DFT results

1. (101)-oriented alpha-cristobalite SiO2 with 4.9 Q3 Si-OH surface sites per nm², band of the O-H stretch of OH bonded to Hf and Si (one mode per cell) at the reacting site before the step Hf-O-H* + Zr(NMe2)4 → Hf-O-Zr(NMe2)3* + HNMe2 (earlier: HfCl4 binds at O-H and loses Cl as HCl, then H2O replaces the grafted group's Cl with OH, releasing HCl (three times)), simulation cell of 1.6 nm²: rev-vdW-DF2 (remark: not checked against measurements) infrared intensity per cell for polarization perpendicular to the surface 14 km/mol